Calculations on a Ti interstitial in gallium(III) arsenide (GaAs) (spin magnetic moments of 2 and 3 μB in charge states +2 and +1, respectively) with HISS (remark: such values missed their lab check) yield a vertical transition energy for radiative electron capture, initial charge state +2 of 0.79 eV, a vertical photoionization energy for electron emission from charge state +1 of 1.04 eV, a vertical emission energy for radiative capture of a hole by the defect in charge state +1 of 0.68 eV and a vertical absorption energy for exciting a valence band electron to the defect at charge +2 of 0.93 eV.
Calculations on the gas-phase protolysis Ti(NH2)2Br2 + NH3 → Ti(NH2)3Br + HBr with transition-state theory with Eckart tunneling on ωB97M-V//ωB97X-D3(BJ) (remark: this method missed its lab check on rates) yield a common logarithm of the limiting high-pressure reaction probability per collision at 100 °C of -12.2, a common logarithm of the limiting high-pressure reaction probability per collision at 200 °C of -10.5, a common logarithm of the limiting high-pressure reaction probability per collision at 300 °C of -9.5 and a common logarithm of the limiting high-pressure reaction probability per collision at 400 °C of -8.7.
Calculations on the reaction CH3* + H* → CH4(g) (recombinative desorption) at the two atoms of the upper terrace's last dimer (Si-CH3 and Si-H) on otherwise H-saturated Si(001)(2×1) containing rebonded SB steps (periodic surface cell, 4.73 nm²) with HSE06-D3(BJ)//r2SCAN+rVV10 (remark: r2SCAN+rVV10 missed its lab check on barriers; a bare dimer is flat rather than buckled in some state) yield an activation barrier of 2.84 eV and an energy barrier of the reverse surface reaction, from adsorbed products of 1.17 eV.
With PBEsol on rescaled r2SCAN geometries, we obtain for Ar migration by the interstitial mechanism in RhSi (space group Pnma) (at rest Ar takes a site of Si and pushes that atom out) (remark: not checked against measurements; the small cell strains the interstitial, raising its energy; the small cell strains the saddle, raising its energy; a lower path may have been missed) a classical migration barrier in the [010] direction (no zero-point correction) of 1.58 eV and a migration energy Em along [010] including r2SCAN ZPE of 1.57 eV.
Calculations on a pair made of substitutional F on the O site and a H interstitial in alpha-stannous oxide (charge +2, C1 symmetry, atom: the defect's H, with 1 O as neighbours) with r2SCAN yield a largest principal self-force constant with all other atoms frozen of 39.0 eV/Å², a middle eigenvalue of the on-site force-constant matrix with all other atoms held fixed of 3.60 eV/Å², a self-force constant along the softest principal axis with the rest of the lattice frozen of 2.29 eV/Å² and a harmonic zero-point energy difference (H minus D) of 89 meV.
Calculations on an H atom (of a hydroxyl; nearest O at 0.971 and 2.60 Å; its O has Ga at 1.93 Å (which has 4 O), Zn at 2.09 Å (4 O)) at interstitial H (charge +1; as a hydroxyl; nearest metals Ga at 2.5 Å, Zn at 2.6 Å, In at 3.0 Å, Zn at 3.0 Å and Zn at 3.1 Å) in amorphous multicomponent oxide with In, Ga and Zn cations in a mole ratio of 1:3:6 with HSE06 on r2SCAN geometries (remark: such values missed their lab check, which had only other elements; a learned potential made the glass) yield a ²H QCC (C_Q) of 0.289 MHz and a quadrupolar asymmetry parameter ηQ of 0.04.
With r2SCAN+rVV10 on rescaled rev-vdW-DF2 geometries, we obtain for subsurface F interstitial in Mo(100) (F adlayer at 10.1 at./nm² (8 at./cell), most weakly held atom buried at its energetically preferred site no more than 2.15 Å down, rest of the layer still on the surface) (remark: the same calculation in rev-vdW-DF2 missed its lab check on pure metals) a ΔE relative to on-surface F of 4.41 eV.
With HSE06, we obtain for substitutional C on the O site in monoclinic zirconium dioxide (space group P21/c) (O site surrounded by 3 Zr atoms averaging 2.09 Å away, m_tot(q = +4) = 0 μB, m_tot(q = +3) = 1 μB) (remark: it has rearranged away from the named sites; the host also self-traps holes; such values missed their lab check) a full width at half maximum of the emission band at 0 K for hole capture at charge +3 of 0.58 eV.